PBEsol on HSE06 geometries predicts that Mg on In's site in bixbyite In2O3 (Ia-3) (charge +1, spin 1, on the In site with 6 O at a mean 2.19 Å, about C1 symmetry, nucleus: In with 6 O at 2.12 to 2.32 Å, 4.28 Å from the atom with the most spin) (remark: a lower, rearranged state exists) has a quadrupole coupling eQVzz/h of ¹¹⁵In of -111 MHz and a net spin on the atom (in its Voronoi cell) of 0.003 electrons.